According to r2SCAN, Zn₂YBaGe₂ [P3̄m1] has a bulk modulus of 63 GPa.

At the r2SCAN level, double perovskite strontium aluminum tantalate shows a calculated Eg of 4.2 eV.